{"formula": "cubic BN (F-43m) with Se/(Se+N) = 6.25% (5.3×10²¹ cm⁻³)", "case": "periodic array of neutral dopants, at the undoped r2SCAN lattice, no spin-orbit coupling", "xc": "DFT-r2SCAN", "remark": "not checked against measurements", "v_doped/v_undoped (band velocity at the Fermi surface, supercell folding corrected)": 0.99, "Bloch spectral weight of the unfolded band at the Fermi level E_F [%]": 85, "Se contribution to the band at the Fermi level [%]": 11, "projected weight of the undoped band on the atom to be replaced, at the Fermi surface [%]": 2.2}
{"formula": "wurtzite CdS (P63mc) with an Br-for-S substitution level of 1.39%, 2.8×10²⁰ per cm³", "case": "periodic array of neutral dopants, at the undoped r2SCAN+rVV10 lattice, no spin-orbit coupling", "xc": "DFT-r2SCAN", "remark": "not checked against measurements", "v_doped/v_undoped (band velocity at the Fermi surface, supercell folding corrected)": 1, "Bloch spectral weight of the unfolded band at the Fermi level E_F [%]": 99, "Br contribution to the band at the Fermi level [%]": 0.6, "projected weight of the undoped band on the atom to be replaced, at the Fermi surface [%]": 0.7}